First-principles data

Calculations on Nb3TiC2N2 (Pmm2, orthorhombic) with GGA-PBEsol yield an elastic Debye temperature of 763.9 K.

Calculations on CdHgZn2O4 (R3m, rhombohedral) with GGA-PBEsol yield a volume of 14.0 Å³ per atom.

Calculations on Ga3AlAs3Sb (R3m) with r²SCAN yield a volume of 24.3 Å³ per atom.

Calculations on RbCa4P2As (P4/mmm, tetragonal) with MS1 yield a hole mass (harmonic mean over directions) of 0.675 m_e.